Calculated properties

Task: estimate the SevenNet-0 (machine-learned potential) result for NbTaAlYO₈ [P2, #3] (ε_[010] = +1%, uniaxial).
Answer: E_strained − E_unstrained 0.450 meV atom⁻¹ and uniaxial normal stress (compression negative) 1.216 GPa

Q: What does Tersoff (force field) give for cubic GaAs (+3% biaxial strain in (001), no Poisson relaxation)?
A: The E_strained − E_unstrained is 20.25 meV atom⁻¹ and the mean in-plane stress (negative in compression) is 4.475 GPa.

Task: estimate the MACE-MPA-0 (machine-learned potential) result for Ga₄InAlAs₆ [Cm, #8] (biaxially strained by +2.4% in the (001) plane).
Answer: E_strained − E_unstrained 10.95 meV atom⁻¹ and mean in-plane stress (negative in compression) 2.844 GPa

Task: estimate the DFT-PBE result for Y₂LuLaO₆ [P3m1, #156] (biaxially strained by -1.5% in the (0001) plane).
Answer: E_strained − E_unstrained 5.301 meV atom⁻¹ and mean in-plane stress (negative in compression) -4.057 GPa

Task: estimate the PET-OMat-S (machine-learned potential) result for Ni₉PtFeMn [P4mm, #99] (strained +1.2% in shear between [110] and [001]).
Answer: E_strained − E_unstrained 0.622 meV atom⁻¹ and shear stress component 1.459 GPa

Q: What does rev-vdW-DF2 give for SnPb₂ZnO₅ [P3m1, #156] (biaxially strained by -1.6% in the (0001) plane)?
A: The E_strained − E_unstrained is 6.070 meV atom⁻¹ and the mean in-plane stress (negative in compression) is -3.825 GPa.

Q: What does DFT-PBEsol give for InYN₂ [Cm, #8] (biaxially strained by +3.6% in the (010) plane) (remark: doubtful)?
A: The E_strained − E_unstrained is 34.94 meV atom⁻¹.

Q: What does DFT-PBE give for Sn₂SSe [Pmm2, #25] ([010] axis strained by -1.5%, remaining dimensions unchanged)?
A: The E_strained − E_unstrained is 2.424 meV atom⁻¹ and the uniaxial normal stress (compression negative) is -1.994 GPa.

Task: estimate the PET-OMAD-S+D3(BJ) (machine-learned potential) result for Hf2SnPtS8 [P2/m] (-2.4% uniaxial strain along [100], other dimensions held).
Answer: E_strained − E_unstrained 5.400 meV atom⁻¹ and uniaxial normal stress (compression negative) -3.697 GPa

Task: estimate the DFT (LDA) result for MgSiN₂ [R3m, #160] (biaxially strained by +3% in the (0001) plane).
Answer: E_strained − E_unstrained 22.73 meV atom⁻¹ and mean in-plane stress (negative in compression) 11.01 GPa

Task: estimate the GFN1-xTB (tight binding) result for Si₅Ge₃Sn₂ [R3m, #160] (biaxially strained by +1.5% in the (0001) plane).
Answer: E_strained − E_unstrained 3.984 meV atom⁻¹ and mean in-plane stress (negative in compression) 1.736 GPa

Q: What does DFT-PBE give for Ni₃PtFe₃ [R3m, #160] (biaxially strained by -1.2% in the (0001) plane) (remark: doubtful)?
A: The E_strained − E_unstrained is 4.328 meV atom⁻¹.

Q: What does PET-OMat-S (machine-learned potential) give for sphalerite-type CdSe (ε_[001] = -1.5%, uniaxial)?
A: The E_strained − E_unstrained is 0.469 meV atom⁻¹ and the uniaxial normal stress (compression negative) is -0.344 GPa.

Q: What does DFT-PBEsol give for Ba₂OS [R3̄m, #166] (+2% biaxial strain in (0001), no Poisson relaxation)?
A: The E_strained − E_unstrained is 7.531 meV atom⁻¹ and the mean in-plane stress (negative in compression) is 2.416 GPa.

Task: estimate the DFT-PBE result for Ge₃Si₃N₈ [Cc, #9] (biaxially strained by +0.75% in the (001) plane).
Answer: E_strained − E_unstrained 1.601 meV atom⁻¹ and mean in-plane stress (negative in compression) 2.918 GPa

Q: What does vdW-DF-cx give for NiGe2 [Cmce] (+2% biaxial strain in the (001) plane, other dimensions held) (remark: doubtful)?
A: The E_strained − E_unstrained is 9.288 meV atom⁻¹.